{"formula": "Mn-for-Si substitutional defect at the coincidence heterointerface between C54 TiSi2(001) and N-terminated wurtzite AlN(000-1)", "case": "substituting on the most open Si site, one solute atom per 0.79 nm², matched at 4:9 surface cells, rotated by 0.1°, AlN strained by 2.5% and 1.9%, with a the shortest axis and c the longest", "xc": "r²SCAN", "remark": "not checked against measurements; an idealized interface, with no sites tried inside the AlN", "segregation energy relative to a substitutional site in bulk TiSi2 (negative = favorable segregation) [eV]": -1.04}
{"formula": "Al on the Si site at the (101) twin boundary in C54 TiSi2", "case": "area per solute 0.80 nm², axis convention a < b < c", "xc": "r²SCAN", "remark": "not checked against measurements", "E_seg,min (from a substitutional site in bulk TiSi2, negative if bound) [eV]": -0.29}
{"formula": "Al on an interfacial Si site (coherent interface, C54 TiSi2(001) / O-terminated α-quartz SiO2(0001))", "case": "replacing Si at a distance of 1.3 Å from the interface plane, one solute per 0.59 nm², 1:1 surface-cell ratio, relative rotation 0.1°, SiO2 under -2.9% and -3.4% strain, lattice constants a < b < c", "xc": "r²SCAN", "remark": "not checked against measurements; an idealized interface, with no sites tried inside the SiO2", "segregation energy relative to a substitutional site in bulk TiSi2 (negative = favorable segregation) [eV]": -0.25}
{"formula": "C54 TiSi2(001)/bilayer-graphene coincidence interface with Sb at a substitutional Si site", "case": "1 solute per 0.59 nm², 1:4 surface-cell match, 0.1° rotation, graphene strained -2.8% and -3.4%, a < b < c setting", "xc": "RPBE+D4", "remark": "not checked against measurements; an idealized interface, with no sites tried inside the graphene", "E_seg,min (from a substitutional site in bulk TiSi2, negative if bound) [eV]": -1.57}